Ga in place of one Ni atom in the top plane of the ferromagnetic Ni(111) surface
functional: rev-vdW-DF2
Δz of Ga from the topmost clean-surface atoms (positive outward): 0.21 Å
off-center displacement of Ga: 0.21 Å
shortest d(Ga–Ni): 2.49 Å
Bader effective charge of Ga: 0.31 e
change in the slab's magnetic moment: -1.9 μB
largest host-lattice atomic displacement u_max: 0.01 Å

Cu(100) slab with a single Ga-for-Cu substitution at 5.4 Å depth
functional: rev-vdW-DF2
Δz of Ga from the topmost clean-surface atoms (positive outward): -5.33 Å
off-center displacement of Ga: 0.03 Å
shortest d(Ga–Cu): 2.57 Å
Bader effective charge of Ga: 0.26 e
largest host-lattice atomic displacement u_max: 0.08 Å

Ga in place of one Si atom in the top plane of the Si-terminated tetragonal WSi2(112) surface
functional: rev-vdW-DF2
Δz of Ga from the topmost clean-surface atoms (positive outward): 0.13 Å
off-center displacement of Ga: 0.15 Å
shortest d(Ga–W): 2.60 Å
shortest d(Ga–Si): 2.64 Å
Bader effective charge of Ga: 0.21 e
largest host-lattice atomic displacement u_max: 0.10 Å

Ga in place of one Al atom in the top plane of the Al(111) surface
functional: rev-vdW-DF2
Δz of Ga from the topmost clean-surface atoms (positive outward): 0.13 Å
off-center displacement of Ga: 0.13 Å
shortest d(Ga–Al): 2.86 Å
Bader effective charge of Ga: -0.45 e
largest host-lattice atomic displacement u_max: 0.02 Å

single Ga-for-W substitution in the uppermost atomic plane of W(100)
functional: rev-vdW-DF2
Δz of Ga from the topmost clean-surface atoms (positive outward): 0.14 Å
off-center displacement of Ga: 0.29 Å
shortest d(Ga–W): 2.77 Å
Bader effective charge of Ga: -0.12 e
largest host-lattice atomic displacement u_max: 0.26 Å

one Ga atom filling a single Ta vacancy 0.8 Å beneath the Si-terminated (10-12) facet of TaSi₂, Ga relaxes off the site
functional: rev-vdW-DF2
Δz of Ga from the topmost clean-surface atoms (positive outward): -0.24 Å
off-center displacement of Ga: 0.84 Å
shortest d(Ga–Si): 2.74 Å
shortest d(Ga–Ta): 2.86 Å
Bader effective charge of Ga: 0.24 e
largest host-lattice atomic displacement u_max: 1.08 Å

Ga_Al in Al₃Ta(110) (Al termination, depth 4.0 Å)
functional: rev-vdW-DF2
Δz of Ga from the topmost clean-surface atoms (positive outward): -3.97 Å
off-center displacement of Ga: 0.00 Å
shortest d(Ga–Ta): 2.69 Å
shortest d(Ga–Al): 2.87 Å
Bader effective charge of Ga: -0.61 e
largest host-lattice atomic displacement u_max: 0.02 Å